## NdMn4Si2 [Cmmm], (130) surface
DFT-r2SCAN results
surface energy: 1.4 J/m2

## ordered Ba$_{0.875}$Sr$_{0.125}$Cu$_{3}$O$_{4}$ [Fmmm]
r2SCAN+U results
shear modulus: 41 GPa
Young's modulus: 108 GPa

## La2Ni4SnSb3 [P-4m2], (113) surface, no spin
DFT-r2SCAN results
surface energy: 1.1 J/m2

## SrLa8MgSi6O26 [P3]
DFT-HSE06 results
theoretical band gap: 6.4 eV

## CsYZnTe3 [Cmcm]
r2SCAN+rVV10 results
density: 5.21 g/cm³
energy above competing phases: -20 meV/atom
cohesive energy: 3.70 eV/atom
experiment: density = 5.229 g/cm³ (orthorhombic, 153 K, calculated from X-ray cell)

## Rb2MgZnF6 [P4/mmm]
DFT-HSE06 results
theoretical band gap: 7.7 eV

## ScFe$_{10}$Si$_{2}$ [Immm]
DFT-r2SCAN results
mean energy of a set of vacancies: 1.94 eV

## double perovskite La$_{2}$MgSnO$_{6}$
r2SCAN+U, scaled to measurement results
energy of Mn²⁺'s emission from r2SCAN+U: 1.76 eV

## MgPd$_{6}$Sn [P4/mmm]
DFT-r2SCAN results
density: 10.38 g/cm³
energy above competing phases: 5 meV/atom
cohesive energy: 4.18 eV/atom
states at Fermi level: 0.73 per eV per atom

## CaHf3N4 [Pm-3m], neutral N vacancy, N-rich
DFT-r2SCAN results
formation energy: 4.0 eV

## Sc8C5 [C2/m], (11-1) surface
r2SCAN+rVV10 results
surface energy: 1.5 J/m2

## BaEr$_{2}$CoO$_{5}$ [Immm]
r2SCAN+U results
formation energy: -3.2 eV/atom

## Sc$_{2}$O$_{3}$ [R-3c], Al$_{i}$ center
r2SCAN, against HSE06's band edges results
defect's deepest level, from the nearer band edge: 1.25 eV

## MgIrIn [Pmmm], H$_{i}$ center
DFT-r2SCAN results
binding energy of one added H atom: -0.06 eV
volume that one added H atom takes up: 2.8 Å³
change of the cell's net moment with one H atom added: 0.00 μB

## L12 MgPt$_{3}$
DFT-r2SCAN results
density: 16.70 g/cm³
energy above competing phases: -45 meV/atom
cohesive energy: 5.31 eV/atom
states at Fermi level: 0.94 per eV per atom

## Ni7Si [Fm-3m], (110) surface
DFT-PBEsol results
surface energy: 2.6 J/m2